Computed values

When Cu adatom on Rh(2 ML)/Cu(111), pseudomorphic is calculated with transition-state theory on PBEsol (remark: not checked against measurements; the adatom is partly embedded, or the surface buckles under it; probably depends on the cell's size; the added element's arrangement is assumed; the prefactor is assumed, and may be tenfold off), the site-to-site jump frequency per path along the easiest direction at 25 °C is 21000 s⁻¹, the site-to-site jump frequency per path along the easiest direction at 100 °C is 1.3e+06 s⁻¹, the site-to-site jump frequency per path along the easiest direction at 250 °C is 1.6e+08 s⁻¹ and the site-to-site jump frequency per path along the easiest direction at 400 °C is 2.5e+09 s⁻¹.

We ran transition-state theory on PBEsol with r2SCAN+rVV10's prefactor on a single Ir adatom on Ru(0001) under 1.5% of biaxial tension (remark: not checked against measurements) and found that its site-to-site jump frequency per path along the easiest direction at 25 °C is 42 s⁻¹, its site-to-site jump frequency per path along the easiest direction at 100 °C is 6200 s⁻¹, its site-to-site jump frequency per path along the easiest direction at 250 °C is 1.9e+06 s⁻¹ and its site-to-site jump frequency per path along the easiest direction at 400 °C is 4.4e+07 s⁻¹.